Computed values

Calculations on BiF3 (bismuth fluoride) in P6_3/mmc (P = 2.5 GPa) with DFT-PBEsol yield a strong-absorption edge at α = 10 × 10⁴ cm⁻¹ of 5.313 eV, a reflectivity R(λ = 589 nm) of 12.25 %, a refractive index at a wavelength of 589 nm of 2.077, a 589 nm extinction coefficient of 0.000, a refractive index at a wavelength of 193 nm of 2.680 and a 193 nm extinction coefficient of 1.351. Experimentally, BiF3 (phase not stated) at ambient pressure has a refractive index of 1.74 (at 589 nm).
Calculations on Hf6PtAl2 in P-62m with DFT-r2SCAN yield a cell volume per atom of 20 Å³ per atom.
With MACE-MPA-0 (machine-learned potential), we obtain for Nb4B2TiSe in P-6m2 a C44 of 41.77 GPa, a Poisson's ratio (Voigt–Reuss–Hill average) of 0.359, a longitudinal wave speed c_L in a polycrystal of 5.431 km s⁻¹, a v_t (polycrystal) of 2.543 km s⁻¹ and a θ_D from the mean sound velocity of 344.1 K.
Calculations on HgBr (mercury(I) bromide) in I4/mmm (lattice fixed to that of HgCl) with r2SCAN+D3(BJ) yield a direction-averaged hole mass m_h (harmonic mean) of 0.519 m0.
With DFT-r2SCAN, we obtain for TiV4Cr in F-43m (lattice fixed to that of TiV4W) (remark: doubtful) a near-Fermi-level density of states (DOS, window half-width ≈ 0.2 eV) of 1.159 states/eV per atom, a spin polarization near E_F of -12.79 % and a largest on-site spin moment of 2.795 Bohr magnetons.
Calculations on NbAuAl in P6_3/mmc with MS1 yield a near-Fermi-level density of states (DOS, window half-width ≈ 0.2 eV) of 0.623 states/eV per atom.
Calculations on Ti4CoSe8 in C2/m with DFT-PBEsol yield a near-Fermi-level density of states (DOS, window half-width ≈ 0.4 eV) of 0.523 states/eV per atom, a spin polarization near E_F of -6.06 % and a largest on-site spin moment of 0.797 Bohr magnetons.
With PBEsol+DMFT, we obtain for MnPtO4 in C2/m a largest long-lived d-shell local moment in the paramagnetic state of 3.000 Bohr magnetons and a maximum instantaneous local moment of a d shell of 3.192 Bohr magnetons.